We ran PET-MAD-S 1.6 (machine-learned potential) on Cd$_2$ZnF$_2$Br$_4$ (space group I4/mmm) (remark: doubtful: the cell and its end members may not have kept one structure) and found that its energy of mixing from Cd3F2Br4 and Zn3F2Br4 in the I4/mmm structure is 17.45 meV/atom.